Ga2GeTe in I-42d, start: r²SCAN, carriers: holes by G0W0 from r²SCAN -> hole mass mh at the G_0W_0 level (min. over directions) 0.29 mₑ, one-shot GW effective mass of holes in the heaviest direction 0.39 mₑ, assured DOS mass md* for holes from G₀W₀ 0.29 mₑ, G₀W₀ valence-band complexity factor 0.9, assured hole Fermi-surface complexity factor Nv*K* at the G₀W₀ level 0.9